{"compound": "gaseous GaHI", "system": "name: hydridoiodogallium", "method": "binary-encounter-Bethe (BEB) theory on G0W0 levels//ωB97X-D3(BJ)", "remark": "not checked against measurements", "Maxwellian electron-impact ionization rate coefficient at T_e = 2 eV [m³/s]": 6.6e-16, "Maxwellian electron-impact ionization rate coefficient at T_e = 3 eV [m³/s]": 4.3e-15, "Maxwellian electron-impact ionization rate coefficient at T_e = 5 eV [m³/s]": 2.2e-14, "Maxwellian electron-impact ionization rate coefficient at T_e = 10 eV [m³/s]": 9e-14}